Cd₂AgLuTe₄ (space group I4̄2m), temperature: 300, bands: hse06, carriers: electrons, doping: 19 / strained cells' levels (r2SCAN, without spin-orbit coupling) / deformation potential constant E_1 for electrons 3.8 eV
WPdCu₂Te₄ (space group P4̄2m), temperature: 300, bands: hse06, carriers: electrons, doping: 19 / strained cells' levels (r2SCAN, without spin-orbit coupling) / deformation potential constant E_1 for electrons 1.9 eV
LiKO (space group Cmce), temperature: 300, carriers: electrons, doping: 19 / r²SCAN / deformation potential constant E_1 for electrons 2.6 eV / high-frequency dielectric constant used as input to AMSET 2.8 / low-frequency dielectric constant used as input to AMSET 9.3 / effective POP energy 42 meV / longitudinal modulus used as AMSET input 59 GPa
Mg₂SiO₄ (magnesium orthosilicate) (space group Fd3̄m), temperature: 300, bands: hse06, carriers: electrons, doping: 19 / strained cells' levels (r2SCAN, without spin-orbit coupling) / deformation potential constant E_1 for electrons 8.4 eV
Bi₂Mg₂Ba (space group P3̄m1), temperature: 300, bands: hse06, carriers: electrons, doping: 19 / strained cells' levels (r2SCAN, without spin-orbit coupling) / deformation potential constant E_1 for electrons 2.4 eV
BiMgBaCl (space group P4/nmm), temperature: 300, bands: hse06, carriers: electrons, doping: 19 / strained cells' levels (r2SCAN, without spin-orbit coupling) / deformation potential constant E_1 for electrons 2.4 eV
InSCl (space group P2₁/m), temperature: 300, bands: hse06, carriers: electrons, doping: 19 / strained cells' levels (r2SCAN, without spin-orbit coupling) / deformation potential constant E_1 for electrons 3.2 eV
GaAlO3 (space group R3m), temperature: 300, carriers: electrons, doping: 19 / r²SCAN / deformation potential constant E_1 for electrons 8.1 eV / high-frequency dielectric constant used as input to AMSET 3.5 / low-frequency dielectric constant used as input to AMSET 12.9 / effective POP energy 75 meV / longitudinal modulus used as AMSET input 376 GPa
AgSrSb (space group P6₃/mmc), temperature: 600, bands: hse06, carriers: electrons, doping: 19 / strained cells' levels (r2SCAN, without spin-orbit coupling) / deformation potential constant E_1 for electrons 3.4 eV